DFT results

Q: What does HSE06 give for La6Te3SeS2 (C2/m, monoclinic) (remark: doubtful: it includes the strain energy of another functional's geometry)?
A: The ΔHf is -2.07 eV/atom.

Task: estimate the HSE06 result for the point defect S_F in Cs3TeO3F3 (R3, rhombohedral) (1-in-9 replacement).
Answer: energy of substitution 4.77 eV

Q: What does HSE06 give for Cd2HgZnTe4 (P-42m, tetragonal)?
A: The calculated largest energy gap near the Fermi level is 1.141 eV and the calculated energy gap between occupied and unoccupied states is 1.141 eV.

Q: What does AM05 give for a neutral Se vacancy in a sheet of PdSeO3 (40-atom cell) (remark: doubtful)?
A: The ionisation energy is 5.16 eV.

Task: estimate the PBEsol result for Fe4Al3Ge (P4/mmm, tetragonal).
Answer: maximum spin magnetic moment on a single atom 0.715 Bohr magnetons

Q: What does HSE06 give for CsRbV2N4 (F-43m, cubic)?
A: The lattice constant a is 8.241 Å, the density is 4.466 g cm⁻³, the avg. NN distance rNN is 2.192 Å and the mean interatomic distance between vanadium and its 4 nearest neighbouring atoms is 1.784 Å.

Q: What does LDA give for the (110) surface plane of MnRu2As (Fm-3m, cubic) (8.4 Å slab)?
A: The magnetic moment per atom is 0.80 Bohr magnetons per atom.

Task: estimate the r2SCAN result for LaY2IrO7 (Cmcm).
Answer: mean interatomic distance between yttrium and its 4 nearest neighbouring atoms 2.275 Å

Task: estimate the r2SCAN result for Si2GeSn (Ama2, orthorhombic).
Answer: ΔHf 0.17 eV/atom

Q: What does BEEF-vdW give for the point defect Cd_Ti (10-fold site) in Ti3Cu4 (I4/mmm, tetragonal) (1-in-15 replacement)?
A: The density of states within about 0.4 eV of the Fermi energy is 0.569 states/eV per atom, the spin polarization near the Fermi level is 0.27 %, the total spin moment ms of the cell is 0.521 Bohr magnetons and the maximum spin magnetic moment on a single atom is 0.097 Bohr magnetons.

Task: estimate the r2SCAN result for the point defect Pt_Cr in potassium chromium disulfide (R3m, rhombohedral) (1-in-7 replacement).
Answer: total spin moment ms of the cell 17 Bohr magnetons and maximum spin magnetic moment on a single atom 2.939 Bohr magnetons

Q: What does r2SCAN give for Cd substituting for Cu in ZrCo4Cu (F-43m) (1 in 4)?
A: The density of states within about 0.4 eV of the Fermi energy is 0.873 states/eV per atom, the spin polarization near the Fermi level is -52.46 %, the total spin moment ms of the cell is 22.41 Bohr magnetons and the maximum spin magnetic moment on a single atom is 1.712 Bohr magnetons.